DFT results

Within r²SCAN+rVV10, Ge8SiC7 (P3m1) is found to have a DOS within ~0.4 eV of EF of 0.228 states/eV per atom.
Within SevenNet-0 (machine-learned potential), AuScLu₂O₆ (#2) is found to have an incompressibility of 151 GPa.